Simulation summary

## defect complex of an oxygen vacancy and an added sulfur atom near the a-Al2O3/a-InGaZn4O7 heterointerface, 0.1 angstroms inside the Al2O3 (amorphous) from interface 1
HSE06 results
remark: one site in one model; the glass itself may hold the carrier; the defect moves or rebonds away from this site; its depth differs with its charge; this method missed its lab check
thermodynamic charge-state transition energy (+4/+2) measured from the valence band top of amorphous InGaZn4O7: 0.83 eV

## interstitial O near the interface of amorphous HfO2 on amorphous InGaZn4O7, 4.3 Å into the amorphous HfO2 from interface 1, bonded to 2 Hf + 1 O at charge +2, bonded to 3 Hf at charge -2
r2SCAN results
remark: one site in one model; the glass itself may hold the carrier; not converged with the cell's size; the same calculation in HSE06 missed its lab check
thermodynamic charge-state transition energy (+2/+1) measured from the valence band top of amorphous InGaZn4O7: 0.72 eV
thermodynamic charge-state transition energy (0/-2) measured from the valence band top of amorphous InGaZn4O7: 1.09 eV